compound; space group; functional; result
monoclinic N5OY6; C2/m, No. 12; r2SCAN; "mean atoms-in-molecules (AIM) charge on Y 1.92 e; mean atoms-in-molecules (AIM) charge on O -1.54 e; mean atoms-in-molecules (AIM) charge on N -2.00 e"
trigonal rubidium lanthanum magnesium chloride RbLaMgCl6; P-31c, No. 163; r²SCAN+rVV10; calculated band gap 5.25 eV
tetragonal intermetallic Sc4AgAl3; P4/mmm, No. 123; r2SCAN; "unscreened Drude plasma energy 3.14 eV; minimum unscreened ħω_p over polarizations 2.54 eV; energy of the lowest plasmon mode 13.59 eV; plasmonic FOM (−Re ε/Im ε) at 633 nm 0.15; percentage of solar radiation absorbed by an opaque slab 43 %; VLT (10 nm film) 23 %"
orthorhombic intermetallic Sc6IrZn5; Cmmm, No. 65; r2SCAN; ρλ along the worst axis 20.6 ×10⁻¹⁶ Ω m²
Na3ScNp2S6; C2/m; r2SCAN; "average volume of sodium atoms by Bader partitioning 9.4 Å³; average volume of scandium atoms by Bader partitioning 10.6 Å³; average volume of neptunium atoms by Bader partitioning 20.8 Å³; average volume of sulfur atoms by Bader partitioning 32.2 Å³"
monoclinic sodium lead neptunium selenide Na2Pb3NpSe6; C2/m, No. 12; r²SCAN+rVV10 shifted to the HSE06 gap; "index of refraction at 20° to the a-axis for a wavelength of 589 nm 3.18; refractive index at 589 nm for light polarized at 5° to b 3.26; principal index of refraction at λ = 589 nm with vibration direction 38° from c 3.47"
CeHg2In3Cl6; C2/m; r²SCAN+U; "band center ε_5s − EF of occupied In states -4.08 eV; 5p-projected electron count per In site in the occupied bands 1.3; 3p-projected electron count per Cl site in the occupied bands 5.4; band center ε_3p − EF of occupied Cl states -4.02 eV"
monoclinic intermetallic VNi4Pt; P21/m, No. 11; r2SCAN; "shortest V–Ni bond length 2.47 Å; shortest Ni–Ni distance 2.48 Å; shortest Ni–Pt bond length 2.53 Å"
triclinic Br3H6N2Sc; P-1, No. 2; r²SCAN + SOC; "SOC-induced valence-band spin splitting 0.00 meV; spin-splitting coefficient αVB 0.00 eV Å; spin-orbit-induced spin splitting in the conduction band 0.00 meV; spin-splitting strength α in the conduction band 0.00 eV Å"
C12H24MnN6O8; P-1; r²SCAN+rVV10; ΘCW -1.6 K
CsY(SO4)2; P-3; r2SCAN; "effective mass of electrons in the (001) plane 1.7 m_e; electron effective mass along the c axis 2.6 m_e"
trigonal lithium aluminum vanadium fluoride LiAlVF6; P-31c, No. 163; r²SCAN+U; net spin moment 0.00 Bohr magnetons per atom